DFT results

Formula & System & Theory & Remark & Result \\
\hline
diffusion of the Si self-interstitial along the Σ9 (221)[1-10] symmetric tilt grain boundary in fluorite CoSi2 & - & r²SCAN & not checked against measurements; a path might leave an antisite behind; the defect's lowest form includes an antisite, and might come apart & migration barrier along the easiest direction, referenced to bulk -2.30 eV; migration barrier in the easiest direction minus the bulk's, plus the segregation energy -2.72 eV \\
the gas-phase reaction [MnBr2]2 → 2 MnBr2 & - & PBE0-D3(BJ) & not checked against measurements; a ground state's spin is unsure & ΔH_298K of dissociation 142.6 kJ mol⁻¹; ΔS(298 K, 1 bar) for the reaction 167 J/(mol K) \\
dangling bond on a Ge atom back-bonded to three Ge atoms, with H added, near the interface between HfO2 and Ge(001) & d = 0.6 Å into Ge, interface 2: lower Ge(001)/HfO2 & r²SCAN & one site in one model; shallow levels aren't counted; a lower structure may be missing & equilibrium charge state for any Fermi level position in the Ge gap 0.00 e \\
HfI4 on the bare ruthenium (0001) surface & intact molecule, surface coverage 0.99 nm^-2 & r²SCAN+rVV10 & partly dissociated, with a bond stretched by over 18% & Bader net charge on the adsorbed molecule or its fragments 0.06 e; ΔΦ -1.29 eV \\
porous organosilicate glass (SiCOH) with a CH3:Si ratio of 2:3 (Si27C18O45H54 model) & one Xe atom & r²SCAN on r²SCAN+rVV10 geometries & not checked against measurements; the glass is a bond-switching model; in some cells the gas only turns or shifts at the saddle, or one of the path's saddles is unconfirmed, so the barrier may be too low, or the top is approximate, as no saddle converged & median Ea for permeation (highest transition state on the easiest route through the glass vs. the free gas, n = 5 cells) 0.10 eV; median percolation barrier for diffusion through 5 glass cells, each measured from its deepest site 0.20 eV \\
amorphous oxide of In and Ga in the atomic ratio 1:1 & O atom (neighbours Ga at 1.83 Å (which has 4 O), Ga at 1.83 Å (4 O), In at 2.11 Å (6 O)), quenched structure 1, no defects, broadening of 1 eV, energy axis shifted so the ZnO peak matches experiment & r²SCAN with a full core hole & such values missed their lab check; a learned potential made the glass & oxygen K-edge XAS onset (0.25 Mb cross-section threshold) 532.85 eV; centroid energy of the O K-edge absorption spectrum between 528 and 548 eV 538.67 eV; E_peak (O K-edge XAS, peak 1 of 2) 534.8 eV; O K-edge absorption peak energy (2nd of 2 peaks) 537.3 eV \\
monoclinic hafnium oxide & complex of C replacing O and C replacing O, charge -1, spin 1/2, on the O site with 4 Hf at a mean 2.20 Å and the O site with 3 Hf at a mean 2.08 Å, about C1 symmetry, nucleus: C with 1 C at 1.47 Å and 3 Hf at 2.14 to 2.23 Å, part of the defect and with the most spin & HSE & - & principal ¹³C hyperfine coupling constant of smallest magnitude -7.58 MHz; intermediate-magnitude principal value of the ¹³C hyperfine tensor -8.51 MHz; principal ¹³C hyperfine coupling constant of largest magnitude 91.5 MHz; core polarisation term of the ¹³C isotropic HFCC -37.9 MHz \\
polar orthorhombic (Pca21) Hf0.5Zr0.5O2 with Ca on 6.25% of the cation sites and compensating vacancies on 3.12% of the O sites & (111) film at -2% biaxial strain, one quasi-random Hf15Zr15Ca2O62 cell & r²SCAN+rVV10 & - & effective coordination number around Ca 6.0; average bond distance of Ca to its bonded neighbors 2.292 Å; effective coordination number around Hf 6.6; average bond distance of Hf to its bonded neighbors 2.111 Å; effective coordination number around Zr 6.5; average bond distance of Zr to its bonded neighbors 2.126 Å \\
elementary step Ni(CH3N(CH3)CH2CHN(CH3)CH3)* ⟶ Ni* + CH3N(CH3)CH2CHN(CH3)CH3* on Al/Ni-terminated NiAl(110) & - & harmonic transition-state theory on rev-vdW-DF2 & this method missed its lab check on barriers; the saddle has no imaginary mode on a rigid slab; DFT didn't follow the whole path & log10(kf/s⁻¹) at 200 °C -0.3; log10(kf/s⁻¹) at 300 °C 1.9; log10(kf/s⁻¹) at 400 °C 3.4; log10(k_rev/s⁻¹) at 300 °C, per site at unit coverages 6.4 \\
Fe(CO)5 adsorbed on α-cristobalite SiO2(101) with 4.9 single silanols per nm² & coverage 0.61 per nm², intact & RPBE-D3//r²SCAN+rVV10 & the same calculation in r2SCAN+rVV10 missed its lab check & adsorption energy, defined as E(adsorbate/surface) − E(surface) − E(free adsorbate) -0.46 eV \\
gaseous Ni(dmap) & name: (1-dimethylamino-2-propoxo)nickel & ωB97X-D3(BJ) & - & Hirshfeld atomic charge of Ni 0.16 e; Hirshfeld charge on the 1-dimethylamino-2-propoxo ligand -0.16 e; spin population (Hirshfeld) of the nickel atom 0.92; Hirshfeld spin population on the 1-dimethylamino-2-propoxo ligand 0.08 \\
gaseous ZrCp2Me & name: bis(cyclopentadienyl)(methyl)zirconium & PBE0-D3(BJ)//ωB97X-D3(BJ) & not checked against measurements & vertical ionization energy 5.72 eV; adiabatic ionization potential 5.69 eV \\